Simulation summary

pristine Ru(0001) against a methylated amorphous SiO₂ model of SiOCH bearing 2.8 Si-CH₃ and 1.4 OH groups per nm², initial uptake of bis(ethylcyclopentadienyl)ruthenium after the inhibitor butylamine (100 Pa; a full layer wherever it stays), p_precursor = 10 Pa by transition-state theory on rev-vdW-DF2//r²SCAN+rVV10 (no better than guessing on published processes) (remark: this method missed its lab check on sticking probabilities; first steps on ideal surfaces, not a film's selectivity; one patch of a glass that a learned potential made; the slab may have a lower form; this approach missed its lab check on selectivity; uptake on Ru(0001) is rough; uptake on SiOCH may be too high) → log10(R_Ru(0001)/R_SiOCH) for uptake at 250 °C 10.7, log10(R_Ru(0001)/R_SiOCH) for uptake at 350 °C 8.3